Computed values

At the PBE level, Mn₂NiAuSb₂ [R3m, no. 160] (+1% biaxial (0001) strain at constant perpendicular cell length) shows a mean NN distance of 2.608 Å, a shortest center-to-vertex distance in the Au coordination polyhedron of 2.737 Å and a longest Au bond length in the first coordination shell of 2.851 Å.
According to PBEsol, Pb₂OS [R3̄m, no. 166] (lattice fixed to that of Ba₂OS) has a mean NN distance of 2.887 Å and an average distance from the Pb site to its 6 nearest neighbors of 2.954 Å.
At the r2SCAN level, Ga₆P₂As₃Sb [Cm, no. 8] (+2.25% shear deformation between [100] and [010]) shows a mean NN distance of 2.417 Å, a shortest center-to-vertex distance in the P coordination polyhedron of 2.358 Å and a longest P bond length in the first coordination shell of 2.432 Å.
At the rVV10 level, WTi₃Se₄Te₄ [P3m1, no. 156] (lattice fixed to that of WMo₃Se₄Te₄) shows a mean NN distance of 2.657 Å and an average distance from the Ti site to its 6 nearest neighbors of 2.708 Å.
At the PBEsol level, antifluorite Mg₂Sn (lattice fixed to that of Mg₂Pb) shows a mean NN distance of 2.958 Å and an average distance from the Sn site to its 8 nearest neighbors of 2.958 Å.
According to r2SCAN, Ti₂W₂AlC₃ [P3m1, no. 156] (+2% uniaxial deformation along [0001], cell otherwise fixed) has a mean NN distance of 2.224 Å, a shortest center-to-vertex distance in the C coordination polyhedron of 2.078 Å and a longest C bond length in the first coordination shell of 2.231 Å.
According to PBE+D3(BJ), Ga₄S₃Se₃ [P2/m, no. 10] (lattice fixed to that of In₄S₃Se₃) has a mean NN distance of 2.529 Å and an average distance from the Ga site to its 6 nearest neighbors of 2.663 Å.
At the PBE+D3(BJ) level, BiSbTe₃ [R3m, no. 160] (-4.5% uniaxial deformation along [112̄0], cell otherwise fixed) shows a mean NN distance of 3.019 Å, a shortest center-to-vertex distance in the Te coordination polyhedron of 2.965 Å and a longest Te bond length in the first coordination shell of 3.225 Å.
At the PBEsol level, Ti₂N₂O [Cmc2₁, no. 36] (lattice fixed to that of Ge₂N₂O) shows a mean NN distance of 1.827 Å and an average distance from the Ti site to its 4 nearest neighbors of 1.861 Å.
According to PBE, hcp Au [P63/mmc] (+1.8% shear strain between [1-100] and [0001]) has a mean NN distance of 2.912 Å, a shortest center-to-vertex distance in the Au coordination polyhedron of 2.912 Å and a longest Au bond length in the first coordination shell of 3.001 Å.
According to PBE+D3(BJ), Au₂Ga₂S₃Se [P3m1, no. 156] (lattice fixed to that of In₂Ga₂S₃Se) has a mean NN distance of 2.410 Å and an average distance from the Au site to its 4 nearest neighbors of 2.441 Å.
At the PBE level, CdHgSTe [P2] (+3% biaxial strain in the (100) plane, other dimensions held) shows a mean NN distance of 2.655 Å, a shortest center-to-vertex distance in the Cd coordination polyhedron of 2.544 Å and a longest Cd bond length in the first coordination shell of 2.674 Å.